Si(111), with one Cl on each top Si atom, recoil ejection of Si from the surface, kick along the outward normal to the Si atom, which has 4 Si-Si bonds to the surface and lies 2.83 Å below the highest atom, 1.15 nm² cell at 0 K by HSE06 on r2SCAN geometries (remark: the same calculation in r2SCAN missed its lab check on differences between elements' cohesive energies) => vertical dissociation energy for removing a neutral silicon atom at fixed geometry 9.19 eV
rearranged form of amorphous HfO2 with F, then modified (added HF: 5.0 per nm²), recoil ejection of HF from the surface, kick along the outward normal to the group HF as a whole, which has 1 F-Hf bond to the surface and whose F lies 2.49 Å below the highest atom, 1.19 nm² cell at 0 K by RPBE on r2SCAN geometries (remark: not checked against measurements; a learned potential made the glass) => energy cost of removing a neutral HF group with both fragment and surface held rigid 1.19 eV